At the PW91 level, a neutral Si interstitial in HfSiC2 in R3m (28-atom cell, from the pure elements) (remark: doubtful: it includes the strain energy of another functional's geometry) shows an E_f of 1.72 eV.
According to PET-MAD-S 1.6 (machine-learned potential), a neutral N vacancy defect (VN) (site 1 of 8) in monoclinic Al₂InGa₉N₁₂ in Cm, #8 (24-site supercell, all Δμ = 0 relative to the elemental phases) has an E_f of 2.74 eV.
According to PET-OMat-S (machine-learned potential), a neutral native P interstitial (Pᵢ) in triclinic InGa₃Al₂P₆ in P1, #1 (24-site supercell, all Δμ = 0 relative to the elemental phases) has an E_f of 3.09 eV.
At the PBE+D3(BJ) level, a neutral S-on-W antisite (SW) in trigonal WTaS₄ in P3̄m1, #164 (48-site supercell, all Δμ = 0 relative to the elemental phases) shows an E_f of 5.91 eV.
According to MACE-MPA-0 (machine-learned potential), a neutral As vacancy defect (VAs) in tetragonal GaAs in I4̄m2, #119 (32-atom supercell at -3% equibiaxial strain parallel to (001), As-rich growth conditions) has an E_f of 1.88 eV.
According to PET-OMat-S (machine-learned potential), a neutral Sb vacancy defect (VSb) in tetragonal LaSbTe in P4/nmm, #129 (24-site supercell, all Δμ = 0 relative to the elemental phases) has an E_f of 1.14 eV.
At the r²SCAN level, a neutral O interstitial (Oᵢ) in WC-type NbN (36-atom simulation cell, Nb-rich chemical potentials) shows an E_f of 0.24 eV.
At the SevenNet-0 (machine-learned potential) level, a neutral Se vacancy defect (VSe) (site 2 of 3) in trigonal TaWSSe₃ in P3m1, #156 (24-site supercell, all Δμ = 0 relative to the elemental phases) (remark: doubtful: it includes the strain energy of another functional's geometry) shows an E_f of 3.07 eV.
According to GGA-PBEsol, a neutral Si vacancy defect (VSi) (site 2 of 4) in monoclinic SnSi₄Ge₅ in Cm, #8 (30-site supercell, all Δμ = 0 relative to the elemental phases) has an E_f of 2.48 eV.
At the RPBE level, a neutral Si vacancy defect (VSi) in rhombohedral Li₂CdSiGe₂ in R3m, #160 (24-site supercell, all Δμ = 0 relative to the elemental phases) (remark: doubtful: it includes the strain energy of another functional's geometry) shows an E_f of 0.09 eV.
At the r²SCAN level, a neutral Nb-on-W antisite (NbW) in hexagonal NbWSe₄ in P6̄m2, #187 (24-site supercell, all Δμ = 0 relative to the elemental phases) (remark: doubtful: it includes the strain energy of another functional's geometry) shows an E_f of -1.12 eV.
At the DFT-LDA level, a neutral Bi-on-In antisite (BiIn) (site 1 of 2) in rhombohedral BiIn₂GaO₆ in R3, #146 (30-site supercell, all Δμ = 0 relative to the elemental phases) (remark: doubtful: it includes the strain energy of another functional's geometry) shows an E_f of 0.82 eV.
According to PBE+D3(BJ), a neutral Te vacancy (next to 2 Cd and 2 Mg) in Mg2CdHgTe4 in P1 (32-atom cell, from the pure elements) (remark: doubtful: it includes the strain energy of another functional's geometry) has an E_f of 2.74 eV.
At the GGA-PBEsol level, a neutral C vacancy defect (VC) (site 3 of 6) in trigonal ZrSiC₂ in P3m1, #156 (36-site supercell, all Δμ = 0 relative to the elemental phases) (remark: doubtful: it includes the strain energy of another functional's geometry) shows an E_f of 1.70 eV.
According to SevenNet-0 (machine-learned potential), a neutral Nb vacancy defect (VNb) in tetragonal HfNbC₂ in P4/mmm, #123 (32-site supercell, all Δμ = 0 relative to the elemental phases) has an E_f of 5.22 eV.
According to DFT-LDA, a neutral Tl vacancy defect (VTl) (next to 2 In, 6 Tl and 4 Y) in tetragonal Y₂Tl₅In in I4/mmm, #139 (32-site supercell, all Δμ = 0 relative to the elemental phases) (remark: doubtful: it includes the strain energy of another functional's geometry) has an E_f of 1.07 eV.
At the GGA-PBEsol level, a neutral native O interstitial (Oᵢ) in orthorhombic LiAg₃O₂ in Ibam, #72 (24-site supercell, all Δμ = 0 relative to the elemental phases) (remark: doubtful: it includes the strain energy of another functional's geometry) shows an E_f of 1.00 eV.
At the GGA-PBEsol level, a neutral S vacancy defect (VS) in β-NiS (30-atom simulation cell, Ni-rich chemical potentials) shows an E_f of 1.00 eV.
According to GGA-PBE, a neutral Si vacancy defect (VSi) in orthorhombic Si₂CN₄ in Aea2, #41 (28-site supercell, all Δμ = 0 relative to the elemental phases) (remark: doubtful: it includes the strain energy of another functional's geometry) has an E_f of 11.35 eV.
According to PET-OMat-S (machine-learned potential), a neutral Sn vacancy defect (VSn) in tetragonal Ba₃ZrSn₂O₉ in P4/mmm, #123 (30-site supercell, all Δμ = 0 relative to the elemental phases) has an E_f of 10.15 eV.
At the SevenNet-l3i5+D3(BJ) (machine-learned potential) level, a neutral F interstitial (Fᵢ) in monoclinic YSc₄InN₆ in C2, #5 (36-site supercell, all Δμ = 0 relative to the elemental phases) shows an E_f of -0.30 eV.
At the GGA-PBE level, a neutral Au vacancy defect (VAu) in maldonite (Au₂Bi) (24-atom simulation cell, Bi-rich chemical potentials) (remark: doubtful) shows an E_f of 0.61 eV.
At the DFT-LDA level, a neutral O vacancy defect (VO) (next to 2 Al) in rhombohedral ScAlO₃ in R32, #155 (40-site supercell, all Δμ = 0 relative to the elemental phases) (remark: doubtful: it includes the strain energy of another functional's geometry) shows an E_f of 7.24 eV.
At the r²SCAN level, a neutral native Ti interstitial (Tiᵢ) in rhombohedral Ti₈C₅ in R3̄m, #166 (26-atom simulation cell, C-rich chemical potentials) (remark: doubtful: it includes the strain energy of another functional's geometry) shows an E_f of 7.14 eV.